Within HSE06 on r2SCAN+rVV10 geometries, ZrO2:Na (Pca2₁, 6.25% cation-site substitution, 4.69% of O sites vacant for charge balance) (stress-free, one quasi-random Zr30Na2O61 cell) (remark: not checked against measurements) is found to have a calculated VBM–CBM gap (counting any defect levels) of 5.15 eV.

sphalerite-type ZnO with Na and Y occupying 8.33% and 8.33% of the cation sublattice, respectively (stress-free, one quasi-random Zn40Na4Y4O48 cell) was studied in DFT (LDA) (remark: the same calculation in HSE06 missed its lab check), where its calculated VBM–CBM gap (counting any defect levels) equals 0.97 eV.